DFT results

| Compound | Space group | Theory | Result |
|---|---|---|---|
| TiMnAu4 | P4/mmm | r2SCAN | mean Bader effective charge Q_B of Ti 1.56 e; mean Bader effective charge Q_B of Mn 1.06 e; mean Bader effective charge Q_B of Au -0.65 e |
| Ba2SrO3 | Fddd | r2SCAN | mean Bader effective charge Q_B of Ba 1.47 e; mean Bader effective charge Q_B of Sr 1.55 e; mean Bader effective charge Q_B of O -1.50 e |
| CaTiIr2Si | I-4m2 | r2SCAN | mean Bader effective charge Q_B of Ca 1.41 e; mean Bader effective charge Q_B of Ti 1.47 e; mean Bader effective charge Q_B of Ir -1.78 e; mean Bader effective charge Q_B of Si 0.70 e |
| LaSiBi | Cmcm | r²SCAN+rVV10 | mean Bader effective charge Q_B of La 1.43 e; mean Bader effective charge Q_B of Si -0.73 e; mean Bader effective charge Q_B of Bi -0.70 e |
| CoNi2Cu2 | P-3m1 | r2SCAN | mean Bader effective charge Q_B of Co 0.14 e; mean Bader effective charge Q_B of Ni -0.07 e; mean Bader effective charge Q_B of Cu 0.00 e |
| FrAsH | C2/m | r²SCAN+rVV10 | mean Bader effective charge Q_B of Fr 0.74 e; mean Bader effective charge Q_B of As -0.38 e; mean Bader effective charge Q_B of H -0.36 e |
| La2NiGaO6 | P21/c | r²SCAN+U | mean Bader effective charge Q_B of La 2.16 e; mean Bader effective charge Q_B of Ni 1.45 e; mean Bader effective charge Q_B of Ga 1.99 e; mean Bader effective charge Q_B of O -1.29 e |
| tin (Sn) | Pm-3m | r2SCAN | mean Bader effective charge Q_B of Sn 0.00 e |
| X2-Er2SiO5 | C2/c | r2SCAN | mean Bader effective charge Q_B of Er 2.24 e; mean Bader effective charge Q_B of Si 3.31 e; mean Bader effective charge Q_B of O -1.56 e |
| DyAgSe2 | I41md | r2SCAN | mean Bader effective charge Q_B of Ag 0.39 e; mean Bader effective charge Q_B of Dy 1.92 e; mean Bader effective charge Q_B of Se -1.15 e |
| RbBe2VF8 | R-3 | r²SCAN+U | mean Bader effective charge Q_B of Rb 0.93 e; mean Bader effective charge Q_B of Be 1.78 e; mean Bader effective charge Q_B of V 2.17 e; mean Bader effective charge Q_B of F -0.83 e |
| Sc2InAl2 | P4/mbm | r2SCAN | mean Bader effective charge Q_B of Sc 1.32 e; mean Bader effective charge Q_B of In -0.63 e; mean Bader effective charge Q_B of Al -1.01 e |
| FeCu4ZnAl2 | P4/mmm | r2SCAN | mean Bader effective charge Q_B of Fe 0.26 e; mean Bader effective charge Q_B of Cu -0.85 e; mean Bader effective charge Q_B of Zn 0.09 e; mean Bader effective charge Q_B of Al 1.53 e |
| SrYb2O4 | Pnma | r2SCAN | mean Bader effective charge Q_B of Sr 1.57 e; mean Bader effective charge Q_B of Yb 2.10 e; mean Bader effective charge Q_B of O -1.44 e |
| Mn2TiSb | Fm-3m | r2SCAN | mean Bader effective charge Q_B of Mn 0.02 e; mean Bader effective charge Q_B of Ti 0.95 e; mean Bader effective charge Q_B of Sb -1.00 e |
| PbAmF7 | P21 | r2SCAN | mean Bader effective charge Q_B of Pb 2.51 e; mean Bader effective charge Q_B of Am 2.43 e; mean Bader effective charge Q_B of F -0.71 e |
| Sc8TiGa2 | C2/m | r2SCAN | mean Bader effective charge Q_B of Sc 0.90 e; mean Bader effective charge Q_B of Ti -2.01 e; mean Bader effective charge Q_B of Ga -2.30 e |
| Mg3Zn2In2 | C2/m | r2SCAN | mean Bader effective charge Q_B of Mg 1.44 e; mean Bader effective charge Q_B of Zn -1.04 e; mean Bader effective charge Q_B of In -1.12 e |
| AmAu4 | I4/mmm | r2SCAN | mean Bader effective charge Q_B of Am 1.49 e; mean Bader effective charge Q_B of Au -0.37 e |
| Rb2TiI6 | Fm-3m | r²SCAN+rVV10 | mean Bader effective charge Q_B of Rb 0.86 e; mean Bader effective charge Q_B of Ti 1.75 e; mean Bader effective charge Q_B of I -0.58 e |
| Sr2CaMg3Sn4 | P-4m2 | r2SCAN | mean Bader effective charge Q_B of Sr 1.40 e; mean Bader effective charge Q_B of Ca 1.30 e; mean Bader effective charge Q_B of Mg 1.40 e; mean Bader effective charge Q_B of Sn -2.08 e |
| CsMgTiI6 | C2 | r²SCAN+U+rVV10 | mean Bader effective charge Q_B of Cs 0.85 e; mean Bader effective charge Q_B of Mg 1.68 e; mean Bader effective charge Q_B of Ti 1.66 e; mean Bader effective charge Q_B of I -0.70 e |
| ZrPdGa | P-6m2 | r2SCAN | mean Bader effective charge Q_B of Zr 1.54 e; mean Bader effective charge Q_B of Pd -1.16 e; mean Bader effective charge Q_B of Ga -0.38 e |
| CaSn(PO4)2 | P-3 | r2SCAN | mean Bader effective charge Q_B of Ca 1.72 e; mean Bader effective charge Q_B of Sn 2.74 e; mean Bader effective charge Q_B of P 3.89 e; mean Bader effective charge Q_B of O -1.53 e |